Q: What does r2SCAN meta-GGA give for the vacancy–zinc complex (v_Ga–Zn_Ga) in InGaZnO4 (IGZO) (P2/m) (an ordered alloy) (remark: the host may rearrange around Zn_Ga–v_Ga(0); the host may rearrange around Zn_Ga–v_Ga(-1))?
A: The ε(0/-1) − E_v is 0.74 eV.

Q: What does HSE06 hybrid DFT give for a fluorine dopant on a selenium site in BiSb3Se6 (P21/m) (site 2e at 0.76 0.25 0.24) (remark: further charges may be stable)?
A: The ε(+1/-1) − E_v is 0.79 eV and the E_c − ε(+1/-1) is 0.04 eV.

Task: estimate the HSE06 hybrid DFT result for a magnesium dopant on a lutetium site in LuNbO4 (lutetium niobate) (P2/c).
Answer: ε(+3/-1) − E_v 0.80 eV and E_c − ε(+3/-1) 4.18 eV

Q: What does HSE06 hybrid DFT give for N on Se's site in AgCdInSe3 (Cm) (site 2a at 0.17 0 0.9)?
A: The ε(0/-1) − E_v is 0.04 eV and the E_c − ε(0/-1) is 0.70 eV.